First-principles data

Task: estimate the optB88-vdW//rev-vdW-DF2 result for the surface reaction CCHCHCHCC_ads → CCHCHCHC_ads + C<sub>ads</sub> over Rh(100) (remark: not checked against measurements).
Answer: surface reaction energy ΔE, each adsorbate in its own cell -0.44 eV

Task: estimate the RPBE//rev-vdW-DF2 result for the reaction CHNH* → CH* + NH* on Al/Ni-terminated NiAl(110) precovered with 5.3 Al(CH3) per nm² (0.94 nm² cell) (remark: not checked against measurements; an adsorbed state may be short-lived).
Answer: surface reaction energy ΔE, each adsorbate in its own cell 0.03 eV

Q: What does RPBE//rev-vdW-DF2 give for CH<sub>3</sub>CHCH<sub>2</sub>* dissociation to CH<sub>3</sub>CCH<sub>2</sub>* + H* on the Ti<sub>5</sub>Si<sub>3</sub>(0001) surface exposing both Si and Ti (remark: not checked against measurements; the program warned about an electronic state)?
A: The surface reaction energy ΔE, each adsorbate in its own cell is -0.87 eV.

Task: estimate the rev-vdW-DF2 on r2SCAN+rVV10 geometries result for the reaction Si-C + CH3OH → Si-OCH3 + H-C of one molecule with one Si-C bond in amorphous SiBCN with 8% H (modelled as Si28B24N54C8H10) (lowest found in a search over such bonds) (remark: the same calculation in r2SCAN+rVV10 missed its lab check on reaction energies; the glass is a bond-switching model; this glass's gap and easiest reactions may be those of defects; the attacked bond doesn't fully break).
Answer: reaction energy relative to the gas-phase molecule and the pristine glass (negative = exothermic) -2.90 eV

Task: estimate the r2SCAN+rVV10 result for the reaction B-O + HCl → B-Cl + H-O of one molecule with one B-O bond in borosilicate glass (Si<sub>30</sub>B<sub>8</sub>O<sub>72</sub> model, Si:B = 15:4) (at one 1.37 Å bond picked for a low transition state, with the attacked B bonded to 3 O, and the leaving O to 1 B and 1 Si at an angle of 130° to the bond) (remark: this method missed its lab check on reaction energies; the glass is a bond-switching model; the attacked bond doesn't fully break).
Answer: reaction energy relative to the gas-phase molecule and the pristine glass (negative = exothermic) 0.09 eV

Task: estimate the RPBE//r2SCAN+rVV10 result for the ligand transfer F* + SiHCl(CH3)2 → Cl* + SiHF(CH3)2, which hands Cl to a top Pb atom (originally bonded to 7 F) on β-PbF<sub>2</sub> (111) surface (1.35 nm² cell) (remark: not checked against measurements; may include a rearrangement of the surface; other bonds change too).
Answer: reaction energy from the deepest bound state found to the separated products 0.06 eV

Task: estimate the r2SCAN+rVV10//rev-vdW-DF2 result for the elementary step CH<sub>2</sub>C(O)CHCHCHCH* + O* → CH<sub>2</sub>C(O)CHCHCHC* + OH* on Pt(111) (remark: not checked against measurements).
Answer: surface reaction energy ΔE, each adsorbate in its own cell 0.03 eV

Q: What does optB88-vdW//rev-vdW-DF2 give for the reaction CCCCC* → CCC* + C2* on Al/Cu-terminated η2-CuAl(001) (axes b < c < a) (remark: not checked against measurements)?
A: The surface reaction energy ΔE, each adsorbate in its own cell is 1.32 eV.

Task: estimate the optB88-vdW//rev-vdW-DF2 result for the reaction CH3CH(CH3)NH2* → CH3CH(CH3)NH* + H* on Al/Cu-terminated θ-CuAl2(101) (remark: not checked against measurements).
Answer: surface reaction energy ΔE, each adsorbate in its own cell -0.30 eV

Q: What does RPBE//rev-vdW-DF2 give for the process Hf(NH<sub>3</sub>)Br<sub>4</sub>(a) → Hf(HBr)(NH<sub>2</sub>)Br<sub>3</sub>(a) at the Hf/N-terminated HfN(100) surface (remark: this method puts whole depositions too far uphill)?
A: The surface reaction energy ΔE, each adsorbate in its own cell is 1.48 eV.

Task: estimate the rev-vdW-DF2//r2SCAN+rVV10 result for the reaction OH* → O* + H* (ligand's decomposition on a metal; following H2O → OH* + H) on clean (110) surface of W (1.13 nm² cell) (remark: not checked against measurements).
Answer: energy change of the reaction -1.22 eV

Q: What does r2SCAN+rVV10//rev-vdW-DF2 give for the reaction CpH* → (Cp)* + H* on Ni-terminated δ-Ni2Si(100) (axes b < a < c) precovered with 15.3 Si per nm² (1.05 nm² cell) (remark: not checked against measurements; the surface itself rearranges)?
A: The surface reaction energy ΔE, each adsorbate in its own cell is 0.42 eV.